Task: estimate the ωB97M-V//r²SCAN+rVV10 result for the reaction O-[C5H13O2Si]* + MoO2Cl2 → O-MoOCl2(O[C5H13O2Si])* at a full inhibitor layer of trimethoxy(propyl)silane (bound by Si(nPr)(OMe)3 + H* → SiC5H13O2* + CH4O; 2.0 per nm²), less one molecule per cell, on a-WO3 with 4.1 OH/nm² (W native oxide model) (1.46 nm² cell) (remark: not checked against measurements; one patch of a glass that a learned potential made).
Answer: E(adsorbed products) − E(separated reactants) 0.08 eV

Task: estimate the rev-vdW-DF2//r²SCAN+rVV10 result for the reaction O-H* + Ru(EtCp)2 → O-Ru(EtCp)* + EtCpH (Ru(EtCp)2 = bis(ethylcyclopentadienyl)ruthenium) on Si0.5Ge0.5(100):OH,H with OH on Si and H on Ge in each dimer, alternating sides along the row (1.22 nm² cell) (remark: r2SCAN+rVV10 missed its lab check on barriers; one random arrangement of the alloy).
Answer: energy barrier with respect to the adsorbed state 1.95 eV and apparent barrier (transition state vs. separated reactants) 1.05 eV